Computed values

Ag₄PdCu₃ [No. 12] by EAM (force field) => mean atomic volume 15.1 Å³/atom
MnNi₅Ga₆ [No. 71], under biaxial strain of +2% in the (001) plane by DFT (r2SCAN) (remark: not the ground state; doubtful: it relaxed to a cell whose proportions differ from the given one's by over 8%) => mean atomic volume 12.5 Å³/atom
Co3Sn4 [R-3m] by SevenNet-l3i5 (machine-learned potential) => modulus of rigidity (Hill average) 19.87 GPa, modulus of elasticity (Hill average) 55.88 GPa, elastic stiffness coefficient c11 136.9 GPa, elastic stiffness coefficient c12 97.44 GPa, elastic stiffness coefficient c13 80.76 GPa, elastic stiffness coefficient c33 112.8 GPa
Ti₃TaCo₄Si₄ [No. 25] by DFT (PBEsol) => enthalpy of formation -0.52 eV per atom
MnCo₄Ga₅ [No. 123] by PET-OMat-S (machine-learned potential) => elastic stiffness coefficient c44 93.75 GPa, Poisson's ratio νH in the Hill approximation 0.316, longitudinal wave speed cL in a polycrystal 5.222 km s⁻¹, polycrystalline transverse sound velocity 2.711 km s⁻¹, ΘD (elastic) 391.5 K
xenon [No. 225], pressure: 4 GPa by r2SCAN+D3(BJ) => computed VBM–CBM gap 6.83 eV [measured: Xe (solid, Fm-3m) at ambient pressure: band gap 9.33 eV]
KYZnCl₆ [No. 149] by DFT (PBEsol) => computed direct band gap 4.269 eV
Fe₅Sn₂Si [No. 65] by BEEF-vdW (remark: not the ground state; doubtful: it includes the strain energy of another functional's geometry) => enthalpy of formation 0.16 eV per atom
Cs₂SI₂Br₄ [No. 139] by PET-MAD-S 1.6 (machine-learned potential) => mean atomic volume 37.0 Å³/atom
Ta₈Nb₂Pd [No. 12], [010] axis strained uniaxially by +1.6% by LDA (VWN) => D(E) averaged from about 0.4 eV below to about 0.4 eV above EF 0.994 states/eV per atom
LaAlTa₂O₈ [No. 82] by DFT (r2SCAN) => crystal density 7.829 g cm⁻³, average nearest-neighbor distance ⟨dNN⟩ 1.906 Å, unit cell dimension a 5.064 Å, lattice parameter c 10.85 Å, mean La-site bond distance (CN = 8) 2.438 Å
Pt₅Cu₇ [No. 8], under biaxial strain of -3% in the (001) plane by CHGNet 0.3.0 (machine-learned potential) => mean atomic volume 13.4 Å³/atom
Be₃CdHg₃S₇ [No. 160] by SevenNet-0 (machine-learned potential) => mean atomic volume 21.2 Å³/atom
orthorhombic silicon diselenide, under biaxial strain of +3% in the (001) plane by DFT (LDA) (remark: doubtful: it relaxed to a cell whose proportions differ from the given one's by over 8%) => ΔE vs. the undeformed cell 2.472 meV/atom, mean biaxial stress (tension positive) 0.685 GPa
GeBiGaTe₄, 2D sheet by hybrid DFT (HSE06) (remark: doubtful: this k-mesh is coarse for a metal) => VBM depth below vacuum 4.95 eV
Pr₂Zr₂O₅S₂ [No. 139], under biaxial strain of +3% in the (001) plane by DFT (PBEsol) => largest local spin magnetic moment μ_spin 1.910 μ_B, ΔE vs. the undeformed cell 18.26 meV/atom, mean biaxial stress (tension positive) 5.781 GPa
LiBSe₂ [No. 122] by r2SCAN+D3(BJ)-ATM+SOC => me* 0.40 mₑ
Sr2CaMgCl8 [Cmmm] by hybrid DFT (HSE06) => computed VBM–CBM gap 6.19 eV
RuNi₃GeSi₃ [No. 146] by DFT (PBEsol) => D(E) averaged from about 0.2 eV below to about 0.2 eV above EF 0.359 states/eV per atom
Sn₂ZnS₃ [No. 139] by rVV10 => crystal density 4.645 g cm⁻³, average nearest-neighbor distance ⟨dNN⟩ 2.488 Å, unit cell dimension a 4.115 Å, lattice parameter c 16.84 Å, mean Zn-site bond distance (CN = 6) 2.721 Å
Ti₅Co₄Al [No. 123], under biaxial strain of -3% in the (110) plane by WC (remark: doubtful) => total magnetic moment per atom 0.22 Bohr magnetons per atom
CaNi2O3 [Immm] by DFT (r2SCAN) => mean atomic volume 10.5 Å³/atom
Ba₃BiAs₄ [No. 71], [001] axis strained uniaxially by +2.25% by DFT (r2SCAN) => ΔE vs. the undeformed cell 2.344 meV/atom, uniaxial stress (tension positive) 1.040 GPa
Ir₃Si₄ [No. 12] by DFT (r2SCAN) => crystal density 10.61 g cm⁻³, average nearest-neighbor distance ⟨dNN⟩ 2.415 Å, unit cell dimension a 11.83 Å, lattice parameter b 3.683 Å, lattice parameter c 4.951 Å, lattice angle β of the conventional cell 92.23 deg [measured: Ir3Si4 (Rh3Si4 type, Pnma): density 11.36 g/cm³ (powder, X-ray density)]